LaFe₂GeSi in I4mm
functional: r²SCAN
nearest-neighbour Fe–Si distance: 2.42 Å
nearest-neighbour Fe–Ge distance: 2.50 Å
nearest-neighbour La–Ge distance: 3.15 Å

La3ScGe2 in Immm
functional: r²SCAN
nearest-neighbour Sc–Ge distance: 3.04 Å
nearest-neighbour La–Ge distance: 3.15 Å

Ta₄ZnB in P4/mcc
functional: r²SCAN
nearest-neighbour Ta–B distance: 2.43 Å
closest Zn–Zn contact distance: 2.48 Å

Ba₇Bi₃O₂ in I4/mmm
functional: r2SCAN+rVV10
nearest-neighbour Ba–O distance: 2.68 Å
nearest-neighbour Ba–Bi distance: 3.53 Å

Zr₃Sn₄Sb₂ in C2
functional: r²SCAN
closest Sn–Sn contact distance: 2.98 Å
nearest-neighbour Zr–Sb distance: 2.99 Å
nearest-neighbour Zr–Sn distance: 3.00 Å

Ca3AgAl3Sn2 in P-62m
functional: r²SCAN
nearest-neighbour Ag–Al distance: 2.82 Å
nearest-neighbour Al–Sn distance: 2.90 Å
nearest-neighbour Ca–Ag distance: 3.05 Å

Sm₄Si₂O₇S₃ in I4₁/amd
functional: r²SCAN
nearest-neighbour Si–O distance: 1.62 Å
nearest-neighbour Sm–O distance: 2.34 Å
nearest-neighbour Sm–S distance: 2.82 Å

La₃Rh₄Si₄ in I-43m
functional: r²SCAN
nearest-neighbour Rh–Si distance: 2.33 Å
nearest-neighbour La–Si distance: 3.09 Å

VFe₂Ru in F-43m
functional: r²SCAN
closest Fe–Fe contact distance: 2.54 Å
nearest-neighbour V–Fe distance: 2.54 Å
nearest-neighbour V–Ru distance: 2.54 Å

C₃H₃F₃N₄ in P2₁/c
functional: r2SCAN+rVV10
nearest-neighbour H–N distance: 1.01 Å
nearest-neighbour C–N distance: 1.31 Å
nearest-neighbour C–F distance: 1.34 Å

BiSb₃ in Pmm2
functional: r2SCAN+rVV10
closest Sb–Sb contact distance: 2.89 Å
nearest-neighbour Bi–Sb distance: 2.96 Å

Bi₃Sb₂ in Cm
functional: r2SCAN+rVV10
nearest-neighbour Bi–Sb distance: 2.99 Å
closest Bi–Bi contact distance: 3.06 Å

Sc₃Te₄ in Pbam
functional: r2SCAN+rVV10
nearest-neighbour Sc–Te distance: 2.90 Å

C₁₄H₁₄IMnO₆ in P2₁
functional: r2SCAN+rVV10
nearest-neighbour H–C distance: 1.08 Å
nearest-neighbour C–O distance: 1.15 Å
closest C–C contact distance: 1.41 Å
nearest-neighbour Mn–C distance: 1.77 Å
nearest-neighbour C–I distance: 2.08 Å

Ni₂Pt₃Zn₄ in C2/m
functional: r²SCAN
nearest-neighbour Pt–Zn distance: 2.55 Å
nearest-neighbour Ni–Zn distance: 2.57 Å

KH2C10O8S4 in P-1
functional: r²SCAN
nearest-neighbour H–O distance: 1.14 Å
nearest-neighbour C–O distance: 1.22 Å
closest C–C contact distance: 1.36 Å
nearest-neighbour C–S distance: 1.72 Å
nearest-neighbour K–O distance: 2.69 Å

RbSnPO₄ in P2₁/m
functional: r²SCAN
nearest-neighbour P–O distance: 1.51 Å
nearest-neighbour Sn–O distance: 2.11 Å
nearest-neighbour Rb–O distance: 2.83 Å

LaRu2Ge2B in P4/mmm
functional: r²SCAN
nearest-neighbour Ru–B distance: 2.09 Å
closest Ge–Ge contact distance: 2.56 Å
nearest-neighbour La–B distance: 2.81 Å

Y₃Ru₂Ga in P4/mmm
functional: r²SCAN
nearest-neighbour Y–Ru distance: 2.92 Å
nearest-neighbour Y–Ga distance: 3.09 Å

RbNpV₂O₈ in C2/m
functional: r²SCAN
nearest-neighbour V–O distance: 1.61 Å
nearest-neighbour Np–O distance: 2.07 Å
nearest-neighbour Rb–O distance: 2.99 Å

Ti₆Rh₂N in P2₁/c
functional: r²SCAN
nearest-neighbour Ti–N distance: 2.04 Å
nearest-neighbour Ti–Rh distance: 2.43 Å

Li₃CuS₂ in Ibam
functional: r²SCAN
nearest-neighbour Cu–S distance: 2.15 Å
nearest-neighbour Li–S distance: 2.44 Å

CO2 in P42/mnm
functional: r2SCAN+rVV10
nearest-neighbour C–O distance: 1.16 Å

Cu₈ZnAl₄ in Pmm2
functional: r²SCAN
nearest-neighbour Cu–Zn distance: 2.38 Å
nearest-neighbour Cu–Al distance: 2.43 Å
closest Cu–Cu contact distance: 2.48 Å

Ca₄Rh₂CuZn in P-6m2
functional: r2SCAN+rVV10
nearest-neighbour Rh–Cu distance: 2.42 Å
nearest-neighbour Rh–Zn distance: 2.42 Å
nearest-neighbour Ca–Rh distance: 3.01 Å

Sr₂HgSb₂ in Cmc2₁
functional: r2SCAN+rVV10
nearest-neighbour Hg–Sb distance: 2.87 Å
nearest-neighbour Sr–Sb distance: 3.25 Å

Rb₅AuF₈ in I-4
functional: r²SCAN
nearest-neighbour Au–F distance: 1.94 Å
nearest-neighbour Rb–F distance: 2.70 Å

Sc2PtAlS in P4/nmm
functional: r²SCAN
nearest-neighbour Sc–S distance: 2.55 Å
nearest-neighbour Pt–Al distance: 2.64 Å

Rb3Na2ZnF9 in P-3m1
functional: r²SCAN
nearest-neighbour Zn–F distance: 1.92 Å
nearest-neighbour Na–F distance: 2.21 Å
nearest-neighbour Rb–F distance: 2.95 Å

Ba5Mg in P4/mmm
functional: r²SCAN
nearest-neighbour Ba–Mg distance: 3.77 Å
closest Ba–Ba contact distance: 4.25 Å

NaLiAg₂I₄ in I-4
functional: r2SCAN+rVV10
nearest-neighbour Li–I distance: 2.75 Å
nearest-neighbour Ag–I distance: 2.83 Å
nearest-neighbour Na–I distance: 3.00 Å

C₁₄H₁₅N₅O₄ in P-1
functional: r2SCAN+rVV10
nearest-neighbour H–N distance: 1.03 Å
nearest-neighbour C–H distance: 1.08 Å
nearest-neighbour O–N distance: 1.22 Å
nearest-neighbour C–O distance: 1.24 Å
nearest-neighbour C–N distance: 1.29 Å
closest C–C contact distance: 1.38 Å